Simulation summary

compound	space group	case	functional	remark	result	experiment
La2AsTe	P4/mmm	-	HISS	-	lowest zone-center optical phonon frequency (negative if imaginary) 64.78 cm-1	-
Ga₅AuZr₃	P-62m	-	PET-OMat-S (machine-learned potential)	-	lowest zone-center optical phonon frequency (negative if imaginary) 46.99 cm-1	-
RuIr3	Pmmm	-	HSE12	-	DOS near E_F (about ±0.2 eV) 0.609 states/eV per atom; average Fermi velocity 7.220 10⁵ m/s	-
AuV	P4/nmm	-	hybrid DFT (HSE06)	doubtful	E_f -0.07 eV per atom	-
ZnAu₂Pd₂	I4/mmm	-	DFT-PBEsol	-	mean atomic volume 15.2 Å3/atom	-
Co₃GeAl₂	P4/mmm	-	rSCAN	-	DOS near E_F (about ±0.2 eV) 0.343 states/eV per atom; near-E_F spin polarization 50.73 %; max. atomic spin moment m_s 0.717 μB	-
AlPO₄	P2₁	(001)-plane biaxial strain: -2.4%	hybrid DFT (HSE06)	-	lowest zone-center optical phonon frequency (negative if imaginary) 47.89 cm-1	-
trigonal BaSi2	P-3m1	+1.5% biaxial strain in the (10-10) plane	DFT (r2SCAN)	-	lowest zone-center optical phonon frequency (negative if imaginary) 132.2 cm-1	-
CdZn₃Mg₂S₂Se₄	P1	-	DD-RSH-CAM	-	calculated band gap E_g 3.52 eV	-
PbNi₅	R32	-	PBEsol+SOC	-	DOS near E_F (about ±0.2 eV) 1.414 states/eV per atom; max. atomic spin moment m_s 0.113 μB; highest atom-resolved orbital moment m_L in absolute value 0.013 μB	-
Na2LaBiSe4	P2/m	-	DFT-PBEsol	-	bulk modulus K 36 GPa	-
MgMn6Se5Te2	R3m	-	MACE-MPA-0 (machine-learned potential)	not the ground state	second-order elastic constant C44 12.06 GPa; ν_VRH 0.341; isotropic aggregate V_P 3.788 km s⁻¹; shear sound speed (polycrystalline) 1.862 km s⁻¹; θ_D^el 203.6 K	-
MgSiO₃	R32	P = 8 GPa	PET-OMAD-S (machine-learned potential)	-	directionally averaged lattice thermal conductivity κ_L at room temperature 21.38 W/mK; in-plane (⊥ c) lattice thermal conductivity at room temperature 18.54 W/mK; phonon thermal conductivity along the c-axis at room temperature 27.06 W/mK; average κ_L at room temperature (isotopically pure) 21.67 W/mK	MgSiO3 (enstatite, Pbca) at ambient pressure: thermal conductivity 4.34 W/(m K) (293 K), thermal conductivity 4.47 W/(m K) (293 K), thermal conductivity 4.5 W/(m K) (298 K, average of literature measurements, mostly 20-35 C)
yellow HgI₂	Cmc2₁	P = 2 GPa	r²SCAN+D3(BJ)	-	calculated minimum direct band gap 1.805 eV	HgI2 (P42/nmc) at ambient pressure: band gap 2.13 eV (300 K)
ZrWSi₂	P2₁/m	in the WTiSi₂ lattice	DFT (r2SCAN)	-	λ_ep 0.397; electronic mean free path ℓ at room temperature 6.620 nm	-
CuNiAl	P4mm	-	HISS	-	mean atomic volume 12.0 Å3/atom	-